Computed values

optB88-vdW//rev-vdW-DF2 run on the reaction CH3C(CH)CH* → CH3C(C)CH* + H* on Al/Cu-terminated θ-CuAl2(101) (remark: not checked against measurements; the surface itself rearranges) finished: Δ_rE for separately adsorbed species = 0.19 eV
rev-vdW-DF2//r2SCAN+rVV10 run on H-covered InN(0001) surface, reaction In(CH3)3(g) + H* → In(CH3)2* + CH4(g) (exchange with a surface group; the molecule's C atom bonds to the surface group's H atom, and the rest of the molecule stays on the surface) at a surface In atom, three-quarters of the surface atoms H-terminated, A = 1.30 nm² per cell (remark: not checked against measurements; a carrier lies partly on the slab's underside; other bonds change too; the product isn't quite the equation's) finished: reaction energy from separated reactants to adsorbed products, before desorption = -1.78 eV
optB88-vdW//rev-vdW-DF2 run on reaction Ru(CH2CHCHCH2)(PhEt)* → Ru(CH2CHCHCH)(PhEt)* + H* on Ru(0001), PhEt: ethylbenzene (remark: this method puts whole depositions too far uphill; a bond is so stretched that an adsorbate may be little more than its pieces) finished: Δ_rE for separately adsorbed species = -0.70 eV
r2SCAN+rVV10 run on GaF3(01-12) with one added GaF3 unit, ligand transfer F* + SiCl2(CH3)2 → Cl* + SiFCl(CH3)2, which hands Cl to the added Ga atom (originally bonded to 6 F), 2.01 nm² cell (remark: not checked against measurements; the product has a lower form) finished: energy of the separated products relative to the most strongly bound state found = 1.36 eV
r2SCAN+rVV10//rev-vdW-DF2 run on reaction tmm* → CH2C(CH)CH2* + H* on Al/Ru-terminated RuAl(110), tmm: trimethylenemethane (remark: not checked against measurements; the slab's lower magnetic state isn't used) finished: Δ_rE for separately adsorbed species = -0.18 eV
rev-vdW-DF2//r2SCAN+rVV10 run on five-coordinate site of α-AlF3(01-12), ligand transfer F* + SiCl4 → Cl* + SiFCl3, which hands Cl to a top Al atom (originally bonded to 5 F; already with 1 Cl in place of as many F), 1.92 nm² supercell (remark: not checked against measurements; other bonds change too; the ligand ends on another atom) finished: energy of the separated products relative to the most strongly bound state found = 0.88 eV
r2SCAN+rVV10 run on amorphous Y2O3, reaction Y-O + HCl → Y-Cl + H-O of one molecule with one Y-O bond, at one 2.23 Å bond picked as typical, with the attacked Y bonded to 6 O, and the leaving O to 4 Y at angles of 104°, 110° and 115° to the bond (remark: this method missed its lab check on reaction energies; a learned potential made the glass; other bonds change too; the search is unsure in glasses with a metal; the molecule falls apart with no barrier; the attacked bond doesn't fully break; counted from a lower form of the glass) finished: energy of reaction from the separated gas molecule and glass, negative when energetically favored = -0.61 eV
r2SCAN+rVV10//rev-vdW-DF2 run on the reaction cyclo[CH(SiI2)CHCHCHCH]* → cyclo[CH(SiI)CHCHCHCH]* + I* on Si-terminated Mo5Si3(110) (remark: not checked against measurements; a bond is so stretched that an adsorbate may be little more than its pieces) finished: Δ_rE for separately adsorbed species = -0.98 eV